Compound	Symmetry	Case	Theory	Result	lab value
ScZrNb4Cu3	P4/nmm	-	DFT-r2SCAN	average volume per atom 16.8 Å³/atom	-
Mg2MnIrO6	R3	-	DFT-r2SCAN	calculated E$_{gap}$ 0.00 eV	-
Si$_2$SbAs$_3$	Pbam, No. 55	-	r2SCAN+rVV10	crystal density 4.54 g/cm³; decomposition energy ΔE$_d$ (compound minus competing phases) 16 meV per atom; cohesive energy E$_c$ 3.68 eV/atom	-
SrV$_2$O$_4$	C222$_1$, No. 20	element: Sr	harmonic phonons in HSE06 (with PBEsol+U's Born charges)	HSE06-calculated single-axis √⟨u²⟩ of Sr at T = 0 K 0.0361 angstrom; HSE06-calculated single-axis √⟨u²⟩ of Sr at T = 298 K 0.066 angstrom	-
BaCeN2	P63/mmc	-	DFT-HSE06	calculated min. direct gap 1.45 eV	-
HgGa2SiP4	I-42m	-	DFT-HSE06	magnetic moment 0.00 μB per atom	-
SrRu$_2$O$_6$(0001) slab	P-31m, No. 162	-	DFT-r2SCAN	surface formation energy 0.87 J m-2	-
In2SnS	I-42d	-	DFT-HSE06	calculated E$_{gap}$ 0.18 eV	-
zinc dichloride (ZnCl$_2$)	P-3m1, No. 164	-	HSE06+D3	position of the strongest Raman peak (HSE06) 266 cm-1; HSE06 Raman efficiency of the most intense line above 50 cm⁻¹ 199.3 10⁻⁹ per cm and steradian; HSE06-calculated total Raman efficiency S$_{tot}$ for shifts above 50 cm⁻¹ without LO lines 235.1 10⁻⁹ per cm and steradian; fraction of the total integrated Raman intensity in the strongest peak (HSE06) 85 %; maximum phonon frequency ω$_{max}$ at Γ (HSE06, no NAC) 266 cm-1	-
Sc$_4$Se$_3$S	P-3m1, No. 164	-	DFT-r2SCAN	average volume per atom 19.6 Å³/atom	-
NaCaI$_3$	R3c, No. 161	temperature: 300	Boltzmann equation in r2SCAN	κ$_l$,avg at room temperature (r²SCAN) 0.71 W/(m K); minimum over directions of the lattice thermal conductivity κ$_l$ at room temperature from r2SCAN Boltzmann transport 0.63 W/(m K); ratio of κ$_L$ in the most conductive direction to that in the least conductive at room temperature (Boltzmann transport, r²SCAN) 1.34; mean phonon Γ/ω at room temperature (r2SCAN BTE) 6.40 %; off-diagonal share of the lattice thermal conductivity at room temperature from r2SCAN Boltzmann transport 15.00 %	-
carborundum (SiC)	P6$_3$, No. 173	(12-30) facet	DFT-r2SCAN	ionization potential 5.61 eV	SiC (cubic, F-43m): ionisation energy = 7 eV (photoemission threshold)
SrMgZnN$_2$	P3, No. 143	-	DFT-r2SCAN	crystal density 4.93 g/cm³; decomposition energy ΔE$_d$ (compound minus competing phases) 26 meV per atom; cohesive energy E$_c$ 3.58 eV/atom	-
half-Heusler LuPtSb	F-43m	temperature: 300, bands: hse06, doping: 19	r2SCAN's bands fitted to HSE06's (with spin-orbit coupling)	bandgap of the input band structure (HSE06 with spin-orbit coupling, negative if the bands overlap) 0.22 eV	-
Mg$_3$BeSe$_4$	I-42m, No. 121	-	DFT-HSE06	calculated E$_{gap}$ 3.79 eV	-
Tc4Os4CN	P3m1	-	DFT-r2SCAN	compression modulus 394 GPa	-
Se$_5$S	C2, No. 5	temperature: 600, bands: hse06, carriers: holes, doping: 19	AMSET without the carriers' screening of phonons (r2SCAN's bands fitted to HSE06's, with spin-orbit coupling)	intrinsic hole–polar-phonon scattering rate at 600 K 42.2 per ps; Seebeck coefficient calculated with AMSET at 600 K and a hole concentration of 10¹⁹ cm⁻³ 496 uV/K	-
Zn2Ge3Te5	R3m	-	r2SCAN+rVV10	average volume per atom 27.7 Å³/atom	-
LiCuO$_2$	C2/m, No. 12	-	r2SCAN+U+rVV10	compression modulus 97 GPa	-
Si$_2$TeS$_3$(100) slab	P2$_1$/c, No. 14	-	r2SCAN+rVV10	surface formation energy 0.10 J m-2	-
thallium indium selenide (TlInSe$_2$)	I4/mcm, No. 140	temperature: 300	Boltzmann equation in PET-MAD, on a structure that the potential relaxed and DFT didn't	average phonon broadening relative to mode frequency at room temperature from the BTE with a machine-learning force field 22.44 %	-
Cd$_2$SbP$_3$	P4$_1$, No. 76	temperature: 300	Boltzmann equation in PET-MAD, on a structure that the potential relaxed and DFT didn't	isotropic average of the lattice thermal conductivity κ$_l$ at room temperature from MLP-based BTE calculations 2.55 W/(m K); highest principal lattice thermal conductivity at room temperature from the Peierls–Boltzmann equation with a machine-learned force field 2.56 W/(m K); lattice contribution to the thermal conductivity at room temperature, minimized over direction (Boltzmann equation, ML interatomic potential) 2.52 W/(m K); κ$_L$,max/κ$_L$,min at room temperature (MLIP, BTE) 1.02; κ$_L$,avg (300 K, isotopically pure, BTE, MLIP) 2.57 W/(m K); average phonon broadening relative to mode frequency at room temperature from the BTE with a machine-learning force field 1.73 %	-
Rb$_2$Ba$_4$Sn$_7$Sb$_2$O$_{24}$	P-1, No. 2	-	DFT-r2SCAN	average volume per atom 16.5 Å³/atom	-
PbSn2O6	Pbcn	(310) surface	DFT-r2SCAN	surface formation energy 1.29 J m-2	-